{"formula": "copper dialuminide", "sg": "I4/mcm", "case": "Mn-N pair (Mn on Cu's site and interstitial N), theta phase, supercell of 96 atoms when defect-free", "xc": "RPBE on rescaled r2SCAN geometries", "remark": "not checked against measurements; the functionals find different magnetic states; may not be converged with the k-mesh; only an order of magnitude, with no vibrational entropy", "log10 of the equilibrium pairing constant (the pairs' concentration over the product of the lone atoms', all per host atom, in dilute solution at 100 °C)": 1.9, "log10 of the equilibrium pairing constant (the pairs' concentration over the product of the lone atoms', all per host atom, in dilute solution at 400 °C)": 1.7}
{"formula": "copper", "sg": "Fm-3m", "case": "Zr-Cl pair (Zr on Cu's site and Cl on Cu's site), 108-atom host supercell", "xc": "DFT-r2SCAN", "remark": "not checked against measurements; only an order of magnitude, with no vibrational entropy", "log10 of the equilibrium pairing constant (the pairs' concentration over the product of the lone atoms', all per host atom, in dilute solution at 100 °C)": 5.8, "log10 of the equilibrium pairing constant (the pairs' concentration over the product of the lone atoms', all per host atom, in dilute solution at 400 °C)": 3.7}
{"formula": "molybdenum", "sg": "Im-3m", "case": "Cu-Cl pair (Cu on Mo's site and Cl on Mo's site), 108-atom host supercell", "xc": "PBEsol on rescaled r2SCAN geometries", "remark": "not checked against measurements; only an order of magnitude, with no vibrational entropy", "log10 of the equilibrium pairing constant (the pairs' concentration over the product of the lone atoms', all per host atom, in dilute solution at 100 °C)": 5.3, "log10 of the equilibrium pairing constant (the pairs' concentration over the product of the lone atoms', all per host atom, in dilute solution at 400 °C)": 3.0}
{"formula": "ruthenium", "sg": "P63/mmc", "case": "Si-Si pair (Si on Ru's site), 96-atom host supercell", "xc": "DFT-r2SCAN", "remark": "not checked against measurements; the interaction reaches far, so further shells and periodic images may matter; only an order of magnitude, with no vibrational entropy", "log10 of the equilibrium pairing constant (the pairs' concentration over the product of the lone atoms', all per host atom, in dilute solution at 100 °C)": 2.1, "log10 of the equilibrium pairing constant (the pairs' concentration over the product of the lone atoms', all per host atom, in dilute solution at 400 °C)": 1.6}